{"formula": "CrSbI6", "sg": "C2, no. 5", "xc": "r2SCAN+U+rVV10", "effective electron mass at 9° to the [101] direction [m_e]": 0.90, "electron effective mass along the b axis [m_e]": 3.0, "effective electron mass at 8° to the [10−1] direction [m_e]": 5.8}
{"formula": "TlAgPu2Br8", "sg": "P2/m", "xc": "r2SCAN+rVV10", "me* along [10−1] [m_e]": 42}
{"formula": "ordered Hg0.5Zn0.5Cl", "sg": "I4/mcm, no. 140", "xc": "r2SCAN+rVV10", "effective mass of conduction electrons within the a–b plane [m_e]": 0.63, "electron effective mass along the c axis [m_e]": 0.73}
{"formula": "C9H10N4O2", "sg": "P-1, no. 2", "xc": "r2SCAN+rVV10", "electron effective mass at 19° from the normal to the bc plane [m_e]": 1.6, "effective electron mass at 2° to the [1−1−1] direction [m_e]": 4.4}